DFT results

Q: What does PBEsol + Landauer transport give for Mn_Al at the Σ7 (321)[-111] STGB in CsCl-type NiAl (areal solute density 1.09 atoms/nm²) (remark: the same calculation in r2SCAN missed its lab check on pure metals' clean boundaries; what a magnetic solute adds depends strongly on the functional; may not be converged)?
A: The spin-up resistance-area product is 1.38 fΩ m² and the AR_↓ is 1.64 fΩ m².